Calculated properties

* one additional Ar atom incorporated in an amorphous TiN matrix, averaged over structural models, ZPE neglected: DFT (r2SCAN) (remark: not checked against measurements; the glass itself settled at a site, which makes this unsure; a most stable site has a host atom moved to another place, and a lower one may have been missed; leaves out a cell with no converged saddle; for H in metallic glasses such barriers are mostly above the measured ones; a learned potential made the glass) diffusion activation energy 5.33 eV
* Zr substitution for Cu at the (101)[010] symmetric tilt GB in CuAl₂ (θ phase), most stable site, solute coverage of 1 atom per 0.92 nm²: DFT (r2SCAN) (remark: a lower structure of the clean boundary exists; a lower, rearranged form isn't counted) distance from the Zr solute to the nearest Cu atom 2.69 angstrom, distance from the Zr solute to the nearest Al atom 2.73 angstrom, Voronoi cell volume of the Zr solute 17.7 Å³
* indium zinc oxide (amorphous, 1 In per 5 Zn), Zn atom (with a share of the trapped electrons; neighbours O at 2.00, 2.08 and 2.18 Å; nearest metal Zn at 2.53 Å; 1.83 Å from the defect) at an O vacancy holding one H (charge -1; as H on metal; the missing O was bonded to 4 Zn; nearest metals Zn at 1.7 Å, Zn at 1.8 Å, Zn at 1.9 Å, Zn at 2.1 Å and Zn at 3.2 Å): DFT (r2SCAN) (remark: not checked against measurements; a learned potential made the glass; it may ionize in a larger cell; metals trap two of the electrons, and in HSE06 such forms are almost never as stable as charge +1; without the cell's charged background, about 0.2 eV higher per unit of positive charge; with the core hole its sign may differ) Zn 1s XPS binding energy shift (initial-state approximation) referenced to the mean of all Zn sites in the defect-free film 0.49 eV, initial-state contribution to the Zn 1s binding energy shift, referenced to the same atom with no defect present 0.39 eV
* Na atom dissolved interstitially in amorphous Ru₅₀Ti₅₀, relaxation started from the biggest holes in the network, averaged over sites: DFT (r2SCAN) (remark: not checked against measurements; a learned potential made the glass) solution energy referenced to bulk Na 2.68 eV, E_sol(TS) of the lowest-barrier hop, ref. bulk Na 3.45 eV
* ordered Hf₀.₅Zr₀.₅O₂ [Pc, monoclinic], defect pair of a C substitutional on O and a Ta substitutional on Hf, +3 charge state, polar o-phase, Hf and Zr ordered on alternate (001) planes, O site with O–Hf = 2.04–2.13 Å (×2) and O–Zr = 2.17 Å (×1): DFT (r2SCAN) (remark: such values missed their lab check, which had only other elements) initial-state Hf 4f core-level binding energy shift relative to the pristine crystal for an atom 2.9 Å from the defect center 0.10 eV, initial-state Zr 3d core-level binding energy shift relative to the pristine crystal for an atom 3.0 Å from the defect center 0.56 eV, initial-state Zr 3d core-level binding energy shift relative to the pristine crystal for an atom 3.2 Å from the defect center 0.63 eV, initial-state Zr 3d core-level binding energy shift relative to the pristine crystal for an atom 3.7 Å from the defect center 0.63 eV
* zinc-blende InP [F-43m], Fe on In's site, charge -1, spin 2, about D2d symmetry, nucleus: Fe with 4 P at 2.43 Å, part of the defect and with the most spin: DD-PBE0 on HSE06 geometries (remark: transition-metal guests' couplings missed their lab check; the orbital term is left out, and may be large) ⁵⁷Fe isotropic HFC constant -8.98 MHz, anisotropic ⁵⁷Fe hyperfine coupling constant b (A∥ = a + 2b) 5.01 MHz
* zircon-type hafnium orthosilicate, Cu substitutional on Hf, charge -1, spin 1, about C2v symmetry, nucleus: O with 1 Si at 1.63 Å, 1 Cu at 1.99 Å and 1 Hf at 2.26 Å, 1.99 Å from the atom with the most spin, mean of 2 alike: PBEsol on HSE06 geometries isotropic ¹⁷O hyperfine constant A_iso -30.9 MHz, electron–nuclear dipolar coupling constant T for ¹⁷O (A∥ = A_iso + 2T) -10.4 MHz, ¹⁷O NQCC 4.58 MHz, spin density integrated over the atom's Voronoi cell 0.126 electrons
* bare Si0.5Ge0.5(100), with buckled dimers (p(2×2)), surface Si atom (bonded to Si and 2 Ge, and to F of the adsorbate; 0.5 Å below the adsorbate-free surface's top heavy atom) beside reacted F2 (split into 2 × F (on Si)), coverage 0.82 per nm²: r2SCAN on r2SCAN+rVV10 geometries (remark: one random arrangement of the alloy; other products may be lower) Si Bader charge (ground state) 0.95 e, Si Bader charge (core-hole state, incl. hole charge) 0.21 e
* indium gallium oxide (amorphous, 3 In per 1 Ga), In atom (neighbours O at 2.10, 2.17, 2.17, 2.23 and 2.23 Å; H at 1.92 Å; nearest metal In at 3.15 Å; 1.92 Å from the defect) at an O vacancy holding one H (charge +1; as H on metal; the missing O was bonded to 3 In and 1 Ga; nearest metals In at 2.1 Å, Ga at 2.2 Å, In at 2.2 Å, In at 2.5 Å and In at 3.4 Å): HSE06 ΔSCF on r2SCAN geometries (remark: not checked against measurements; a learned potential made the glass; without the cell's charged background, about 0.2 eV higher per unit of positive charge) indium 3d core-level binding energy minus its mean value in the film without defects -0.12 eV
* α-cristobalite SiO₂(101) slab with single (Q3) silanols at a coverage of 4.9 nm⁻², C atom (in C6H17HfN2S; bonded to 2 H, N and C; one of 2 alike) of the adsorbed product of the step O-Hf(NEtMe)3* + H2S → O-Hf(NEtMe)2(SH)* + HNEtMe (earlier: Hf(NEtMe)4 binds at O-H and loses NEtMe as HNEtMe), areal coverage of 0.61 per square nanometer: r2SCAN ΔSCF on r2SCAN+rVV10 geometries (remark: its lab check passed, but had no case like this; the product may have lower forms) E_B(C 1s) (adsorbate-free surface E_vac = 0, calibrated to one experimental line) 290.55 eV
* β-Ga2O3 [C2/m], C on O's site next to interstitial H, on the O site with 3 Ga neighbours at a mean 1.91 Å, net spin 1 μB at charge 0 and 0 μB at charge -1: DFT (r2SCAN) (remark: one charge is never the lowest (negative U); such values missed their lab check) reorganization energy in charge state 0, from the optimized geometry of charge state -1 0.97 eV, dimensionless Huang–Rhys coupling constant S for the defect relaxing in charge state 0 from its charge -1 geometry 23, 1D effective phonon energy ħΩ, charge 0, 0/-1 CCD 35 meV, reorganization energy in charge state -1, from the optimized geometry of charge state 0 1.05 eV, dimensionless Huang–Rhys coupling constant S for the defect relaxing in charge state -1 from its charge 0 geometry 24, 1D effective phonon energy ħΩ, charge -1, 0/-1 CCD 38 meV
* GeSe₂ in the amorphous state, reaction Se-Se + CH3OH → Se-OCH3 + H-Se of one molecule with one Se-Se bond, at one 2.38 Å bond picked for a low transition state, with the attacked Se bonded to 1 Ge and 1 Se, and the leaving Se to 1 Ge and 1 Se at an angle of 96° to the bond: r2SCAN+rVV10 (remark: a learned potential made the glass; a higher saddle may lie on the way; counted from a lower form of the glass) zero-point vibrational energy (ZPVE) correction to the saddle-point energy relative to the free molecule and the gas-free glass -0.10 eV